Calculated properties

an O vacancy in amorphous In-Ga-Zn oxide (In:Ga:Zn = 1:2:1), 32 sampled sites that can trap electrons, Fermi level at the conduction band minimum | r²SCAN (remark: a learned potential made the glass; not checked against measurements) | percentage of sites favoring the +2 charge state energetically: 59 % | percentage of sites favoring the 0 charge state energetically: 41 %